First-principles data

Tl5AsSe4Br2 [Amm2, orthorhombic] | r2SCAN+rVV10 | V_zz at the As nucleus: 2.13 ×10²¹ V/m² | electric field gradient asymmetry η at the arsenic nucleus: 0.71 | absolute value of the nuclear quadrupole coupling constant of arsenic: 16.0 MHz | maximum arsenic nuclear quadrupole resonance (NQR) frequency: 8.64 MHz | V_zz at the Br nucleus: -7.36 ×10²¹ V/m² | electric field gradient asymmetry η at the bromine nucleus: 0.11